DFT results

TlCuZrF7 in Cmcm / r2SCAN+U / mean Tl Bader volume 29.7 Å³ / mean Cu Bader volume 8.8 Å³ / mean Zr Bader volume 9.5 Å³ / mean F Bader volume 14.2 Å³
ScTi2Sn in Cmcm / r²SCAN / mean Sc Bader volume 13.0 Å³ / mean Ti Bader volume 15.7 Å³ / mean Sn Bader volume 36.4 Å³
TaFeNi in Imma / r²SCAN / mean Ta Bader volume 14.8 Å³ / mean Fe Bader volume 11.9 Å³ / mean Ni Bader volume 12.3 Å³
IrPd2Zn5 in I4/mmm / r²SCAN / mean Ir Bader volume 20.4 Å³ / mean Pd Bader volume 16.2 Å³ / mean Zn Bader volume 11.6 Å³